Computed values

Within ωB97M-V/C-PCM//B3LYP-D4, the silicon nitride wet-etch step in which aqueous H3O⁺ breaks the Si-N bond of the model cluster Si(NHSiH3)2(NH2)-NHSiH3 by acid hydrolysis (explicit solvation by 3 further H2O, 1 mol dm⁻³ etchant, associative mechanism as an alternative to the lowest route found) (remark: this method missed its lab check; rough, as a constrained structure stands in for a saddle; ωB97M-V's Si-N barriers are far below those from measured etch rates) is found to have a free energy of activation ΔG_act (25 °C, max. rise from reactants or any prior minimum) of 45.5 kJ mol⁻¹.